Computed values

CuIr2Sc3 in Cmmm, no. 65; r2SCAN; density of states within about 0.2 eV of the Fermi level 0.491 states/eV per atom; Drude plasma energy (mean over directions) 5.163 eV; resistivity times mean free path, ρλ (mean over directions) 11.05 10⁻¹⁶ Ω m²
Li2Na2O4Ti in C2/m, no. 12; PBEsol (remark: doubtful); hole mass (harmonic mean over directions) 1.256 m_e
ordered Mo0.5W0.5O3 in P-1, no. 2; HSE06; theoretical band gap 3.00 eV
Al2Ge2O8Sr in P-3, no. 147; SevenNet-l3i5 (machine-learned potential); bulk modulus 81 GPa
ordered Ta2CSeTe0.5S0.5 in Cm, no. 8; HSE06+D3(BJ); theoretical band gap 0.00 eV
Hf2InB2 in Cmmm; PET-MAD-S 1.6 (machine-learned potential) (remark: doubtful: it relaxed to a cell whose proportions differ from the given one's by over 8%); shear modulus (Hill average) 57.60 GPa; Young's modulus (Hill average) 148.2 GPa; Poisson's ratio (Hill average) 0.286; longitudinal speed of sound in a polycrystal 4.226 km/s; transverse speed of sound in a polycrystal 2.312 km/s; elastic Debye temperature 309.8 K
F6GaInMn in P312, no. 149, -3% biaxial strain in the (0001) plane; PET-OMat-S (machine-learned potential); energy relative to the unstrained cell 8.326 meV/atom; mean in-plane stress, positive in tension -2.553 GPa
Hf2CdN in Cmcm; OFR2; density of states within about 0.2 eV of the Fermi level 0.413 states/eV per atom
WGe5C6 in C222, on the lattice of WSi5C6; r2SCAN (remark: without LO-TO splitting); highest zone-center phonon frequency 873 cm⁻¹
CdH5Rb3 in I4/mcm, no. 140; r2SCAN; formation energy -0.25 eV per atom
ZnIn2TiO6 in R3, -3% uniaxial strain along [0001]; vdW-DF-cx; energy relative to the unstrained cell 5.226 meV/atom; uniaxial stress, positive in tension -4.526 GPa
MgNa2Se4Sn in I-4, no. 82; r2SCAN; lattice constant a 6.801 Å; lattice constant c 10.18 Å; density 3.560 g/cm³; mean distance to the nearest neighbour 2.634 Å; shortest distance from Sn to its first shell of neighbours 2.536 Å; longest distance from Sn to its first shell of neighbours 2.536 Å